Calculated properties

Q: What does PBEsol ΔSCF on r2SCAN+rVV10 geometries give for a C atom (in C5HF6O2; bonded to 3 F and C; one of 2 alike) of reacted hexafluoroacetylacetone (enol) (split into C5HF6O2 (on Al) and H (on O)) on bare α-Al2O3 (0001) substrate (θ = 0.73 nm⁻²) (remark: not checked against measurements; other products may be lower; less sure, as electrons probably drifted into a level that the hole pulls down)?
A: The C 1s XPS chemical shift vs. gas-phase Hhfac (reference C bound to 3 F and C, heavy-neighbor distances 1.32, 1.34, 1.35 and 1.54 Å) is -0.75 eV.

Task: estimate the transition-state theory on HSE06-D3(BJ)//r2SCAN+rVV10 result for tetrakis(dimethylamido)hafnium adsorbed on hydroxylated wurtzite ZnO(0001), with 5.6 bridging OH per nm² (1.08 nm² cell, gas at 10 Pa) (remark: not checked against measurements; includes a rearrangement of the surface; the polar slab has an unscreened field).
Answer: log10 θ_mol,eq (fractional, non-reactive) at 250 °C 0.0

Q: What does HSE give for the B_{Hf} defect in hafnium zirconate [Cmmm] (remark: the host's gap may be too narrow; not checked against measurements)?
A: The (+3/+2) charge transition level above the VBM is 1.01 eV and the (+3/+2) charge transition level below the CBM is 4.30 eV.

Task: estimate the GGA-PBEsol result for Hf0.5Zr0.5O2, tetragonal, S.G. P42/nmc, 9.38% of cation sites occupied by Si (σ = 0, single SQS configuration, Zr15Hf14Si3O64) (remark: not checked against measurements; the tetragonal cell is distorted, and is tetragonal only on average).
Answer: computed E_gap (counting any defect levels) 4.15 eV